Computed values

According to r2SCAN+rVV10, an unsupported (100) film of bct (P42/mnm) AlN, 6 cation layers thick (indices based on a 5.3 × 5.3 × 3.1 Å unit cell, 2×1 supercell, coverage of 3 H2O per 33 Å² on each side) (remark: not checked against measurements) has a mean d(M–N_4c) at the surface of 1.89 Å, an average Bader charge of 4-fold coordinated surface N of -2.40 e, a mean d(M–NH2) for surface NH2 bonded to 1 cation of 1.84 Å, a net Bader charge averaged over surface NH2 units each bonded to 1 metal ion of -0.79 e, a mean d(M–NH3) for surface NH3 bonded to 1 cation of 2.12 Å and a net Bader charge averaged over surface NH3 units each bonded to 1 metal ion of -0.01 e.